formula	space group	system	method	remark	result
Hf2TiCN2	I4/mmm, No. 139	-	hybrid DFT (HSE06)	-	calculated E_gap 0.00 eV
Zn3S2Te	I-4m2, No. 119	-	Stillinger-Weber (force field)	without LO-TO splitting	highest phonon wavenumber at q = 0 (without LO–TO splitting) 442 1/cm
RbLi2F3	Immm, No. 71	-	PET-MAD-S 1.6 (machine-learned potential)	-	frequency of the lowest Γ-point optical mode (negative values denote imaginary frequencies) 114.4 1/cm
TlF	P4/nmm, No. 129	P = 1.5 GPa	r2SCAN+rVV10	-	frequency of the lowest Γ-point optical mode (negative values denote imaginary frequencies) 42.31 1/cm
Ge3Si2C	P3m1, No. 156	under biaxial strain of -1% in the (10-10) plane	DFT (r2SCAN)	-	unit-cell edge length c 9.021 angstrom; mass per unit volume 4.417 g/cm^3; average nearest-neighbor distance 2.151 angstrom; shortest Si–neighbor distance in the first coordination shell 1.881 angstrom; first-shell Si bond distance (max.) 2.380 angstrom; perpendicular strain ε⊥ along the (10-10) normal 0.595 %
SnGeSe3	R-3	-	MACE-MPA-0 (machine-learned potential)	-	E_f -0.23 eV per atom
RbSr2TaO5	Immm	-	DFT (r2SCAN)	-	frequency of the lowest Γ-point optical mode (negative values denote imaginary frequencies) 76.93 1/cm; average high-frequency dielectric constant 3.666; orientationally averaged refractive index in the long-wavelength limit 1.915
CoSnCl5F	P1, No. 1	P = 1 GPa	PBEsol+U	-	net spin moment 0.38 μB per atom
CaTi2Pt2	I4/mmm, No. 139	lattice fixed to that of CaZr2Pt2	HSEsol	-	frequency of the lowest Γ-point optical mode (negative values denote imaginary frequencies) 93.89 1/cm
Ir4Tl4AlB	C2/m	-	DFT (r2SCAN)	-	frequency of the lowest Γ-point optical mode (negative values denote imaginary frequencies) 46.32 1/cm
TaMnIrAl	F-43m, No. 216	-	optPBE-vdW	without LO-TO splitting	highest phonon wavenumber at q = 0 (without LO–TO splitting) 299 1/cm
ordered Ga0.5Al0.5As	P21/m, No. 11	lattice fixed to that of GaAlP2	TPSSh	-	calculated Eg (direct) 0.760 eV
La2PtGa	P4/mmm	-	PET-OMat-S (machine-learned potential)	-	mean atomic volume 25.9 Å3/atom
Sr2WO5	C2/c, No. 15	-	GAM	doubtful	mean atomic volume 15.5 Å3/atom
LiHfPtTl	F-43m, No. 216	-	hybrid DFT (HSE06)	-	calculated E_gap 1.27 eV
Hf5TiMo2Ga4	Cm, No. 8	-	DFT (r2SCAN)	-	average nearest-neighbor distance around Ti (CN = 14) 3.043 angstrom; average nearest-neighbor distance around Hf (CN = 14) 3.041 angstrom